With r2SCAN+rVV10, we obtain for one W atom adsorbed on two Nb monolayers grown pseudomorphically on Ta(110) (remark: the added element's arrangement is assumed) a shortest adatom–Nb bond length at the saddle point of the hop with the lowest activation energy of 2.39 Å, a h_TS of the easiest hop (zero at the clean surface's outermost atom) of 1.74 Å, a net atomic charge from Bader analysis at the saddle of the easiest hop of -0.58 e and a magnitude of the adatom's Hirshfeld spin moment at the transition state of the lowest-barrier hop of 0.00 μB.